Simulation summary

* triclinic InGa₂NPAs (P1): r²SCAN V/N 19 Å3/atom
* rhombohedral nickel platinum bromide NiPtBr₆ (R-3): SOGGA (remark: not the ground state) V/N 23 Å3/atom
* rhombohedral B₂NP (R3m), +4.5% biaxial strain in the (10-10) plane: WC V/N 10 Å3/atom
* rhombohedral magnesium indium hafnium oxide MgIn₂HfO₆ (R3): SevenNet-l3i5 (machine-learned potential) V/N 12 Å3/atom
* monoclinic tantalum titanium silicide TaTi₃Si₄ (Pm): r2SCAN+SOC V/N 15 Å3/atom
* orthorhombic AuInSTe (I2₁2₁2₁): MACE-MPA-0+D3(BJ) (machine-learned potential) V/N 28 Å3/atom
* cubic strontium indium oxide Sr₃InO (Pm-3m): optB88-vdW V/N 28 Å3/atom
* tetragonal intermetallic Cu₃Ag (I4/mmm): HSE V/N 13 Å3/atom
* Ti4ZnInC2 (P-6m2): PET-OMAD-S (machine-learned potential) V/N 14 Å3/atom
* trigonal InAl₅P₄As₂ (P3m1): r2SCAN50 V/N 22 Å3/atom
* orthorhombic Ba₂Zn₄Al₂SiGe (Amm2): HISS V/N 22 Å3/atom
* Mn2GaBi3 (P-4m2): GGA-PBEsol V/N 22 Å3/atom
* hexagonal intermetallic ZrPtAl (P-62m): HSE V/N 18 Å3/atom
* RbKCl2 (Fm-3m): revPBE0 V/N 31 Å3/atom
* tetragonal SrGeSSe (P4/mmm): DFT-LDA V/N 24 Å3/atom
* orthorhombic nickel cobalt germanide NiCoGe₄ (Cmmm): GGA-PBEsol V/N 17 Å3/atom
* Al4N2PAs (Pm): r²SCAN V/N 15 Å3/atom
* orthorhombic intermetallic CuNb₅ (Cmmm): GGA-PBEsol V/N 17 Å3/atom
* tetragonal intermetallic LaPt₂Au (P4/mmm): GGA-PBEsol V/N 19 Å3/atom
* trigonal Ti₂SnS₅Se (P3m1): DFT-LDA V/N 19 Å3/atom
* orthorhombic lead silicide Pb₃Si₅ (Pmm2): BEEF-vdW V/N 28 Å3/atom
* Rb3RhH6 (Fm-3m): MACE-MPA-0 (machine-learned potential) V/N 16 Å3/atom
* tetragonal calcium tungsten sulfide CaWS₄ (I4₁/a): r2SCAN+SOC V/N 24 Å3/atom
* RbCsZn2As2 (P-3m1): r²SCAN V/N 30 Å3/atom